- Ag15Co15Pt2InSbO38 in P3: r²SCAN+U+rVV10 calculated least direct gap 0.83 eV
- LiMoO2 in P-1: r²SCAN calculated least direct gap 1.36 eV
- Sr2Am2O5 in Cmcm, no. 63: HSE06 calculated least direct gap 2.62 eV
- CsTlBaPt2Ir4B7N7Te12 in P3: HSE06 calculated least direct gap 0.41 eV